Computed values

hexagonal ErNiIn in P6̄2m by r²SCAN => modulus of rigidity 32.9 GPa, elastic modulus (E) 88.8 GPa, Poisson's coefficient ν 0.35, ρ_calc 9.72 g/cm3, bulk modulus under hydrostatic loading 97.6 GPa, universal anisotropy index (5G_V/G_R + K_V/K_R − 6) 1.5
cubic barium hexafluorohafnate in Fm3̄m by r²SCAN => average net Bader charge per Ba atom 1.79 e, average net Bader charge per Hf atom 2.92 e, average net Bader charge per F atom -0.79 e
K3CrS4 in Fmm2 by r2SCAN+rVV10 => volume dependence of the magnetic moment, ∂ln m/∂ln V 0.18, bulk modulus under hydrostatic loading 22.6 GPa
orthorhombic La₂Mg₄NiRu in Amm2 by r²SCAN => ε_2 at 0.5 eV excluding the intraband (Drude) term 66, ε_2 at 0.75 eV excluding the intraband (Drude) term 47, ε_2 at 1 eV excluding the intraband (Drude) term 34, ε_2 at 1.25 eV excluding the intraband (Drude) term 34, ε_2 at 1.5 eV excluding the intraband (Drude) term 27, ε_2 at 2 eV excluding the intraband (Drude) term 20
orthorhombic Zr₃Mn₂Ga₆ in Pmmn by r²SCAN => bulk modulus 103 GPa
monoclinic La₂Ni₂InAl in Cm by r²SCAN => volume 22 Å³ per atom
orthorhombic YCuGa₂ in Cmcm by r²SCAN => mean Y Bader volume 15.5 Å^3, mean Cu Bader volume 16.6 Å^3, mean Ga Bader volume 19.1 Å^3
LaCo2 in P6/mmm by r²SCAN => distance between nearest cobalt atoms 2.29 angstrom, La–Co nearest-neighbor distance 3.16 angstrom